Task: estimate the r2SCAN+SOC result for a (100)-oriented surface of Pd2Pt8Rh [No. 12] (6.8 Å thick film).
Answer: N(E) within ~0.2 eV of E_F 1.476 states/eV per atom

Q: What does r2SCAN give for a neutral H interstitial in Fe2MnScC [No. 123] (supercell size: 40 atoms)?
A: The N(E) within ~0.4 eV of E_F is 0.794 states/eV per atom, the spin polarization around the Fermi energy is -31.95 %, the net spin magnetisation per cell is 22.43 μ_B and the largest local spin magnetic moment μ_spin is 2.354 μ_B.

Task: estimate the LDA result for ZnBeTe2 [No. 8].
Answer: harmonic average of the effective mass of holes over crystal directions 0.250 mₑ

Q: What does PBEsol give for Zr incorporated on the Hf sublattice in AlHf4P [No. 97] (substitution level 1/16)?
A: The substitution energy is -0.09 eV.

Task: estimate the PBEsol result for a (010)-oriented surface of TaLaN2O [No. 57] (8.4 Å thick film).
Answer: IP 5.22 eV

Q: What does PBEsol give for a (100)-oriented surface of Rh2ScSi [No. 139] (6.2 Å thick film)?
A: The work function φ is 4.15 eV.

Q: What does r2SCAN give for a neutral vacancy on the B sublattice in CrB-type NiB (24-atom supercell, B-rich conditions)?
A: The E_f is 0.19 eV.

Task: estimate the HSE06 result for a (010)-oriented surface of SrN6 [No. 70] (8.6 Å thick film).
Answer: specific surface energy 0.32 J m-2

Q: What does HSE06 give for Ni4Zr3Si2 [No. 189]?
A: The N(E) within ~0.2 eV of E_F is 0.566 states/eV per atom.

Q: What does PBEsol give for Ge incorporated on the Al sublattice in AlCr3Hf2 [No. 166] (substitution level 1/4)?
A: The substitution energy is -0.77 eV.

Q: What does r2SCAN+SOC give for a neutral vacancy on the Cs sublattice in Li2RbCsSe2 [No. 99] (48 atoms per supercell, pure elements as reference) (remark: doubtful: it includes the strain energy of another functional's geometry)?
A: The E_f is 2.82 eV.

Task: estimate the vdW-DF-cx result for S incorporated on the Se sublattice (3-fold site) in Zr4LaSe8 [No. 166] (substitution level 1/16).
Answer: N(E) within ~0.4 eV of E_F 0.436 states/eV per atom

Task: estimate the HSE06 result for the (111) surface of Ni3Sb [Pm-3m] (4.2 Å film) (remark: doubtful).
Answer: work function φ 4.61 eV

Q: What does r2SCAN give for a (100)-oriented surface of AgRaPoF [No. 129] (9.4 Å thick film)?
A: The electron affinity χ is 2.71 eV.

Q: What does optPBE-vdW give for a neutral Ba vacancy in BaPt2P [I41/amd] (32-atom cell, from the pure elements) (remark: doubtful: it includes the strain energy of another functional's geometry)?
A: The E_f is 4.26 eV.

Q: What does PET-MAD-S 1.6 (machine-learned potential) give for Bi3Hf4Sb5 [No. 42]?
A: The V/N is 25.2 Å^3/atom.